- BaAuAl2Sn (space group I4mm): r²SCAN mean imaginary part of the interband dielectric function from 800 to 2500 nm 30
- hafnium germanide (Hf₂Ge) (space group P-62m): r²SCAN dNN(Hf–Ge) 2.65 Å
- FeCoPd₃ intermetallic (space group P2₁/m): r²SCAN density of states at the Fermi level 0.60 per eV per atom
- CeCoOs (space group Imma): r²SCAN cerium 5d density of states at the Fermi energy per eV per cerium atom 0.50, cerium 4f density of states at the Fermi energy per eV per cerium atom 1.51, cobalt 3d density of states at the Fermi energy per eV per cobalt atom 0.46, osmium 5d density of states at the Fermi energy per eV per osmium atom 0.44
- PaAc₃P₂N₈ (space group P-3m1): r²SCAN dNN(P–N) 1.59 Å, dNN(Pa–N) 2.26 Å, dNN(Ac–N) 2.34 Å
- La₂Pd₃Zn₄Al intermetallic (space group P-4m2): r²SCAN imaginary part of the dielectric constant due to interband transitions at 3 eV 8.5, imaginary part of the dielectric constant due to interband transitions at 5 eV 5.6
- HfPd2Pt5 (space group Fmmm): r²SCAN formation enthalpy -0.57 eV/atom
- lisiguangite (PtCuBiS₃): r²SCAN electron DOS effective mass 0.83 m_e, conduction band effective density of states Nc at 300 K 1.9e+19 cm⁻³, energy separation to the next conduction band 0.00 eV, effective mass of holes 1.1 m_e, hole density-of-states effective mass 1.5 m_e, effective valence band density of states (300 K) 4.6e+19 cm⁻³